Computed values

V4Fe [I4/m, #87] (at 6 GPa) was studied in PBEsol+DMFT, where its largest screened d-shell local moment in the paramagnetic phase equals 0.124 μ_B, its largest instantaneous d-shell moment m_inst equals 1.861 μ_B and its quasiparticle mass renormalisation equals 1.259.
Within PBEsol+DMFT, Rb2PdF5 [P4/mmm] (-2.4% biaxial strain in the (100) plane) is found to have a largest screened d-shell local moment in the paramagnetic phase of 0.670 μ_B, a largest instantaneous d-shell moment m_inst of 1.177 μ_B and a quasiparticle mass renormalisation of 3.930.